Crystal & Case & Functional & Remark & log10 of the net rate per site in s⁻¹ at 150 °C, ignoring competing reactions & log10 of the net rate per site in s⁻¹ at 250 °C, ignoring competing reactions & log10 of the net rate per site in s⁻¹ at 350 °C, ignoring competing reactions \\
\hline
methylated a-SiO$_2$ (SiOCH model) with 2.8 Si-CH$_3$ and 1.4 OH per nm² & reaction O-H* + Ru(tmm)(CO)3 → O-Ru(CO)3(tmm·H)* (Ru(tmm)(CO)3 = tricarbonyl(trimethylenemethane)ruthenium) at a full inhibitor layer of (dimethylamino)dimethyl(octyl)silane (bound by SiMe2(nOct)(NMe2) + H* → SiC10H23* + C2H7N; 0.7 per nm²), 1.45 nm² cell, gas at 10 Pa & transition-state theory on r²SCAN+rVV10 & not checked against measurements; one patch of a glass that a learned potential made; the product can fall back, so it assumes a further step that takes 1 s; the slab may have a lower form; with estimated vibrations & -30.1 & -27.0 & -24.9 \\
a-Si$_3$N$_4$ with 4.3 NH$_2$/nm² and 4.3 NH/nm² & reaction [C4H7O2]* + Mo(CO)6 → [C4H7O2]Mo(CO)5* + CO at a full inhibitor layer of butanoic acid (bound by nPrCOOH + NH2* → C4H7O2* + NH3; 4.3 per nm²), 1.16 nm² cell, gas at 10 Pa & transition-state theory on r²SCAN+rVV10 & not checked against measurements; its edge-sharing tetrahedra may be unusually reactive; one patch of a glass that a learned potential made; the slab has a lower form; with estimated vibrations & -11.6 & -9.4 & -7.9 \\